According to TASK, a single O vacancy near where Al2O3 meets the In-terminated (001) face of InP (3.5 Å into the amorphous Al2O3 from interface 1, the upper cation-terminated (001) face of InP against Al2O3, at a site bonded to 3 Al) (remark: one site in one model; includes a wider rearrangement of the stack; a lower structure may be missing; the same calculation in HSE06 missed its lab check) has a defect transition level (+2/0) above E_V of InP of 1.70 eV.